Simulation summary

r2SCAN+rVV10//rev-vdW-DF2 gives OC(O)CFO adsorbed on Ir(100) (remark: the same calculation in rev-vdW-DF2 missed its lab check) a ΔE$_f$ [H$_2$O(g)/CH$_4$(g)/HF(g)/H$_2$(g) reference] of 4.10 eV.

RPBE//rev-vdW-DF2 gives SiH3SiH2 adsorbed on Si-terminated Mo3Si(110) precovered with 4.4 Cl per nm² (1.35 nm² cell) (remark: the same calculation in rev-vdW-DF2 missed its lab check on clean surfaces; the layer rearranges into a higher form than its reference, and a lower one may exist; an adsorbate has partly split; an adsorbed state may be short-lived) a ΔE$_{form}$ (ref. SiH$_4$(g) and H$_2$(g)) of -1.09 eV and a change in adsorbate binding energy from the clean surface (positive = weakened, negative = strengthened) of -0.02 eV.